Computed values

1. zincblende Ge0.5Si0.5, F on the Ge site (F_Ge): DD-RSH-CAM zero phonon line (electron capture at charge 0) 0.60 eV
2. a-SiO_x with x = 1.5 (simulation cell: Si44O66), reaction Si-Si + HF → Si-F + H-Si of one molecule with one Si-Si bond, at one representative 2.33 Å bond, attacked Si coordinated to 1 O and 3 Si, leaving Si coordinated to 3 O and 1 Si at 105°, 110° and 115° to that bond: r²SCAN+rVV10 (remark: the glass is a bond-switching model) zero-point correction to the energy of the molecule beside the bond before it reacts (relative to the free gas and the empty glass) 0.08 eV, zero-point correction to the reaction energy (from the free gas and the empty glass) 0.06 eV
3. Zn substituting for Al at the (112)[1-10] symmetric tilt grain boundary in θ-CuAl2, one solute atom per 0.83 nm²: RPBE (remark: not checked against measurements; the fracture surfaces are metastable) Rice-Wang change in the work of separation per solute atom (negative if embrittling) (solute left where the cleavage finds it) -0.23 eV
4. one Mn atom on a substrate-free 1T-ZrS2 single layer with an isolated S vacancy in the upper atomic plane of S, at its adsorption site for approach from above, sheet supercell of 47 atoms: HSE06+rVV10 on r²SCAN+rVV10 geometries (remark: the spin state depends on the k-mesh) highest filled level relative to the vacuum (on the atom's side) -5.16 eV, lowest empty level relative to the vacuum (on the atom's side) -4.73 eV
5. elementary step C2H2* → CHC* + H* at the Si/Ti-terminated (0001) surface of Ti5Si3: optB88-vdW//rev-vdW-DF2 (remark: the same calculation in rev-vdW-DF2 missed its lab check; the program warned about an electronic state; its magnetic state may differ from rev-vdW-DF2's; the barrier may be too low, as DFT didn't follow the whole path) activation barrier from the adsorbed reactant 1.12 eV
6. a-SiO2 surface at a coverage of 4.1 F nm⁻², etch step (*O)2SiF2 + HF(g) + H2O(g) → (*O)SiF3 + *OH + H2O(g) (HF breaking the Si-O back bond, with H2O as the proton's relay), central Si with r(Si–F) = 1.56, 1.58 Å and r(Si–O) = 1.60, 1.61 Å before reaction, scissile bond 1.61 Å, A_cell = 1.45 nm²: transition-state theory on HSE06-D3(BJ)//r²SCAN+rVV10 with a CCSD(T) cluster correction (remark: r2SCAN+rVV10 missed its lab check on barriers; one patch of a glass that a learned potential made; one site of one small amorphous model; the products lie above the transition state; the surface is metastable, as it has a lower form) log10 of the rate constant of crossing the barrier in s⁻¹ (from the adsorbed state, 25 °C) 3.5, log10 of the rate constant of crossing the barrier in s⁻¹ (from the adsorbed state, 250 °C) 6.5, log10 of the rate constant of crossing the barrier in s⁻¹ (from the adsorbed state, 600 °C) 8.0
7. CH3CH(CH3)C(CH3)CH3 adsorbed on Ru/Si-terminated CsCl-type RuSi(110): rev-vdW-DF2 (remark: this method missed its lab check) formation energy (against CH4(g) and H2(g)) 3.48 eV
8. p(2×1)-O/Mo(110) (0.5 ML, threefold hollow), F atom (in F3S; bonded to S; F-S 1.63 Å) of reacted SF6 (split into F3S (on O) and 3 × F (on Mo)), coverage 0.89 × 10¹⁴ cm⁻²: r²SCAN on r²SCAN+rVV10 geometries (remark: other products may be lower) Bader charge of F (ground state) -0.65 e, Bader charge of F (with the core hole, counting its charge) 0.02 e, adsorbate's gain of Bader electrons with the core hole (which overstates the charge transfer) 0.75
9. zinc-blende GaP (space group F-43m), interstitial W: HSE06 (remark: a lower state may be missing; this method missed its lab check on levels) emission width at 300 K (electron capture at charge +1) 0.23 eV
10. gas-phase oxidative addition RhCp + HCl → RhHCpCl: collision theory for hard spheres 5 Å across (remark: not checked against measurements; no saddle was found, and the real rate may be far lower; needs a change of spin, so may be far slower; may be far slower at low pressure) log10 of an upper bound on the rate constant in cm³ molecule⁻¹ s⁻¹ (100 °C, singlet path, high-pressure limit) -9.4, log10 of an upper bound on the rate constant in cm³ molecule⁻¹ s⁻¹ (200 °C, singlet path, high-pressure limit) -9.3, log10 of an upper bound on the rate constant in cm³ molecule⁻¹ s⁻¹ (300 °C, singlet path, high-pressure limit) -9.3, log10 of an upper bound on the rate constant in cm³ molecule⁻¹ s⁻¹ (400 °C, singlet path, high-pressure limit) -9.3
11. M-phase (P21/c) ZrO2 (110) film with 8 layers of metal ions and vacuum on both sides, 39 Å² surface cell with 3 O chemisorbed on each side of the slab in a peroxide configuration: one-shot HSE06 on r²SCAN+rVV10 orbitals and geometries (remark: not checked against measurements; the k-mesh can miss a band edge) electron affinity (from the bulk band edge, mean of both faces) 3.31 eV
12. amorphous hydrogenated silicon carbonitride (a-SiCN:H) containing 39 at.% hydrogen (Si36N22C28H54 model), reaction Si-H + CH3OH → Si-OCH3 + H2 of one molecule with one Si-H bond, 3 typical bonds, averaged: PBE0-D3(BJ) on r²SCAN+rVV10 geometries (remark: the same calculation in r2SCAN+rVV10 missed its lab check on reaction energies; the glass is a bond-switching model) reaction energy (from the free gas and the empty glass, with the by-product removed to the gas, negative if favourable) -0.91 eV
13. one Zr atom on free-standing monolayer 1H-NbS2 with two S vacancies, one in each face and as close as they can be: RPBE on rev-vdW-DF2 geometries (remark: not checked against measurements) barrier to pass through the sheet from where it lands 1.92 eV
14. the gas-phase dissociative electron attachment e⁻ + WH2F2 → WHF2⁻ + H: ωB97M-V//ωB97X-D3(BJ) (remark: not checked against measurements; a ground state's spin is unsure) thermochemical threshold energy at 0 K 1.82 eV
15. (32-51) twin boundary in WC-type WC: PBEsol + Landauer transport (remark: the same calculation in r2SCAN missed its lab check on pure metals' clean boundaries; a lower structure may exist) specific resistance 9.53 fΩ m², mean electron reflection probability 74.3 %, Landauer conductance per area 0.07794 ×10¹⁵ S/m²
16. reaction Ta((CH3)3CN)(N(CH3)2)2* → Ta(N(CH3)2)2* + (CH3)3CN* on N-terminated ε-TaN(10-11): harmonic transition-state theory on optB88-vdW//rev-vdW-DF2 (remark: the same calculation in rev-vdW-DF2 missed its lab check on barriers; the saddle has no imaginary mode on a rigid slab) log10 of the forward rate constant in s⁻¹ (200 °C) 1.0, log10 of the forward rate constant in s⁻¹ (300 °C) 3.0, log10 of the forward rate constant in s⁻¹ (400 °C) 4.4, log10 of the backward rate constant in s⁻¹ (300 °C, per site at unit coverages) 2.8
17. gas-phase ion-pair formation e⁻ + SnMe3(CH2tBu) → SnMe2(CH2tBu)⁺ + CH3⁻ + e⁻: PBE0-D3(BJ)//ωB97X-D3(BJ) (remark: not checked against measurements) thermochemical threshold energy at 0 K 8.95 eV
18. fluorite-type CoSi2 (space group Fm-3m), Au migration by the vacancy mechanism, path: the lowest for long-range travel, on Co's site, paired with a vacancy of Co: PBEsol (remark: not checked against measurements) migration barrier at a hydrostatic volume change of -1.5% 2.459 eV, migration barrier at a hydrostatic volume change of +1.5% 2.302 eV, migration barrier at -2% biaxial strain in the (001) plane in the most favourable orientation 2.405 eV, migration barrier at +2% biaxial strain in the (001) plane in the most favourable orientation 2.348 eV, migration barrier at -1% strain under uniaxial stress along [100] in the most favourable orientation 2.397 eV, migration barrier at +1% strain under uniaxial stress along [100] in the most favourable orientation 2.339 eV
19. amorphous InGaZnO4 (cooled at 270 K/ps), O atom (bonded to 2 In and 1 Ga; 3.28 Å from the defect) at an O vacancy (charge +2; the missing O was bonded to 2 In, 1 Ga and 1 Zn; nearest metals In at 2.3 Å, Zn at 2.5 Å, In at 3.0 Å, Ga at 3.3 Å and Ga at 3.4 Å): HSE06 on r²SCAN geometries (remark: such values missed their lab check; a learned potential made the glass; includes a lasting rearrangement of the glass) quadrupole coupling C_Q of ¹⁷O 6.01 MHz
20. gas-phase dissociation ZrCl3(NEtMe)⁻ → ZrCl2(NEtMe)⁻ + Cl: ωB97M-V//ωB97X-D3(BJ) (remark: not checked against measurements) dissociation energy at 0 K 5.30 eV
21. adsorbed layer of Cl atoms on Al-terminated Al3Ta(110), simulation cell of 1.4 nm² in the surface plane: rev-vdW-DF2 (remark: not checked against measurements; lies above a mixture of thinner and denser layers in rev-vdW-DF2) mean formation energy per adsorbate (5.7 per nm², against Cl2(g)) -2.25 eV
22. amorphous gallium-zinc oxide (1:5 Ga:Zn), Ga atom (bonded to 4 O at 1.80 to 1.87 Å) (the lower in coupling of 2 such), undefected host, quenched structure no. 1: HSE06 on r²SCAN geometries (remark: such values missed their lab check; a learned potential made the glass) quadrupole coupling C_Q of ⁷¹Ga 11.9 MHz
23. amorphous indium-zinc oxide (1:5 In:Zn), O atom (bonded to 4 Zn at 1.96 to 2.08 Å), undefected host, quenched structure no. 2: HSE06 on r²SCAN geometries (remark: such values missed their lab check; a learned potential made the glass; the sign means little, as η is near 1) quadrupole coupling C_Q of ¹⁷O -2.22 MHz
24. SiGe oxide etching by H2PO4⁻(aq) (cluster Ge(OH)3-OSiH3, Ge-O bond broken), 3 additional explicit water molecules, 1 M etchant, associative mechanism: LC-ωPBE-D3(BJ)/SMD//B3LYP-D4 (remark: this method missed its lab check) Gibbs energy barrier at 25 °C (largest rise from the reactants or any minimum reached first) 30.2 kJ/mol, log10 of the Eyring rate per bond in s⁻¹ (25 °C, 1 mol/L of etchant) 7.5
25. F-43m GaAs containing 6.9×10²⁰ cm⁻³ of Bi_As defects (3.12% of As sites), neutral dopants in a periodic supercell, undoped r2SCAN lattice parameters: r²SCAN mean linear lattice strain if the cell were freed 0.370 %, linear lattice strain per dopant density 5.39 Å³
26. polar orthorhombic ZrO2 (No. 29) with Y on 6.25% of cation sites, filling adjacent cation planes perpendicular to the b axis one after another, and compensating vacancies on 1.56% of O sites, stress: 0, cell: Zr30Y2O63, polarization switching: homogeneous, path: via tetragonal: PBEsol spontaneous polarization (half the charge switched along c) 48.7 μC/cm²
27. P adlayer on the Si-terminated t-MoSi2(112) surface, simulation cell of 1.24 nm² in the surface plane: rev-vdW-DF2 (remark: the surface itself rearranges; lies above a mixture of thinner and denser layers in rev-vdW-DF2; may be far too high, as forms that rebuild the surface were set aside) work function (12.1 per nm²) 4.89 eV, mean Bader charge per adsorbate (12.1 per nm²) -0.66 e
28. pseudomorphic Pt on Au(110): rev-vdW-DF2 (remark: the same calculation in r2SCAN+rVV10 missed its lab check on wetting) energy per atom to add monolayer 1 from the unstrained bulk metal (negative if it wets) 0.72 eV, change in surface energy from the first monolayer, against the bulk metal 0.95 J/m², energy per atom to bury the first monolayer under the substrate's top layer -0.40 eV
29. N2(ads) on CoSi(100) with Co/Si termination: optB88-vdW//rev-vdW-DF2 (remark: the same calculation in rev-vdW-DF2 missed its lab check) adsorption energy (negative if bound) -0.99 eV, formation energy (against NH3(g) and H2(g)) 0.56 eV
30. gaseous NbFCl2, name: dichlorofluoroniobium: ωB97M-V//ωB97X-D3(BJ) (remark: not checked against measurements) vertical ionization energy 8.52 eV, adiabatic ionization energy 8.28 eV, vertical electron affinity 1.28 eV, adiabatic electron affinity 1.73 eV, anion vertical detachment energy 2.13 eV
31. half-reaction [Co(OH)2(H2O)4]⁺(aq) + H⁺(aq) + e⁻ → [Co(OH)(H2O)5]⁺(aq): ωB97M-V/SMD//B3LYP-D4 with no outer waters (remark: this method missed its lab check; the method's mean absolute error on like measurements is 0.49 V) standard reduction potential vs SHE 1.93 V
32. gas-phase dissociative ionization e⁻ + AlH2(SiMe3) → AlH2⁺ + SiMe3 + 2 e⁻: r²SCAN-D4//ωB97X-D3(BJ) (remark: not checked against measurements) thermochemical threshold energy at 0 K 9.96 eV